DFT results

BN (F-43m), Co on B's site, charge +1, spin 1/2, about Cs symmetry by PBEsol on HSE06 geometries => net spin on all the B atoms 0.05 electrons, net spin on all the Co atoms 0.64 electrons, net spin on all the N atoms 0.31 electrons
sinoite (N2OSi2), B-N pair (BSi–NO), charge state -1, total spin 1/2, approximate point group C1 by DD-PBE0 on HSE06 geometries => net spin on all the B atoms -0.01 electrons, net spin on all the N atoms 0.98 electrons, net spin on all the O atoms 0.01 electrons, net spin on all the Si atoms 0.02 electrons
4H-CSi (P63mc), B-Ge pair (BC–GeSi), 4H, charge +1, S = 1, hexagonal Si site and quasi-cubic C site, approximately C1 symmetry by PBEsol on HSE06 geometries (remark: the ground state is unsure) => net spin on all the B atoms 0.39 electrons, net spin on all the C atoms 1.26 electrons, net spin on all the Ge atoms 0.07 electrons, net spin on all the Si atoms 0.28 electrons
Si, B-Se pair (BSi–SeSi), net charge 0, electron spin 1/2, roughly Cs local symmetry by DD-PBE0 on HSE06 geometries (remark: probably depends on the cell's size) => net spin on all the B atoms 0.09 electrons, net spin on all the Se atoms 0.03 electrons, net spin on all the Si atoms 0.89 electrons
wurtzite GaN (P63mc), B on Ga's site next to Zn on Ga's site, charge 0, spin 1/2, about C1 symmetry by DD-PBE0 on HSE06 geometries => net spin on all the B atoms 0.00 electrons, net spin on all the Ga atoms -0.01 electrons, net spin on all the N atoms 1.01 electrons, net spin on all the Zn atoms 0.00 electrons